We ran HSE06 on melt-quenched amorphous Se39.9As34Te17.1Si9 (remark: a learned potential made the glass) and found that its calculated gap without tail states is 1.947 eV.

When melt-quenched amorphous Te50.8Se31.2As12Ge6 is calculated with HSE06 (remark: a learned potential made the glass), the calculated gap without tail states is 1.496 eV.

When melt-quenched amorphous Se52As28Sb20 is calculated with HSE06 (remark: a learned potential made the glass), the calculated gap without tail states is 1.915 eV.

We ran HSE06 on melt-quenched amorphous Te33.8Ge26As22Se18.2 (remark: a learned potential made the glass) and found that its calculated gap without tail states is 1.474 eV.

When amorphous As35Te65 is calculated with r2SCAN+D3 (remark: a learned potential made the glass), the calculated gap without tail states is 0.979 eV.

We ran HSE06 on melt-quenched amorphous Te77Ge23 (remark: a learned potential made the glass) and found that its calculated gap without tail states is 1.189 eV.

We ran HSE06 on melt-quenched amorphous Te51.2Ge27Se9.8Ga6Si6 (remark: a learned potential made the glass) and found that its calculated gap without tail states is 1.403 eV.

When melt-quenched amorphous Se57As43 is calculated with HSE06 (remark: a learned potential made the glass), the calculated gap without tail states is 2.128 eV.

We ran r2SCAN+D3 on melt-quenched amorphous As57Te38.7Se4.3 (remark: a learned potential made the glass) and found that its calculated gap without tail states is 1.057 eV.

When amorphous Ge30As16S54 is calculated with HSE06 (remark: a learned potential made the glass), the calculated gap without tail states is 2.487 eV.

We ran r2SCAN+D3 on melt-quenched amorphous Te61Ge34As5 (remark: a learned potential made the glass) and found that its calculated gap without tail states is 0.900 eV.

We ran HSE06 on melt-quenched amorphous Te61Ge39 (remark: a learned potential made the glass) and found that its calculated gap without tail states is 1.184 eV.

When amorphous Si13Ga8Se50.6Te28.4 is calculated with r2SCAN+D3 (remark: a learned potential made the glass), the calculated gap without tail states is 1.266 eV.

When amorphous Ge23Te42.4Se34.6 is calculated with HSE06 (remark: a learned potential made the glass), the calculated gap without tail states is 1.672 eV.